DFT results

Q: What does r2SCAN+rVV10 give for a surface Mo atom (bonded to 10 Mo, and to Cl of the adsorbate; level with the adsorbate-free surface's top heavy atom; one of 6 alike) beside reacted InCl3 (split into In (on Mo) and 3 × Cl (on Mo)) on bare Mo(110) (coverage 0.89 per nm²) (remark: other products may be lower)?
A: The shortest bond length Mo-Mo is 2.64 Å, the longest bond length Mo-Mo is 3.20 Å and the bond length Mo-Cl (to the adsorbate) is 2.59 Å.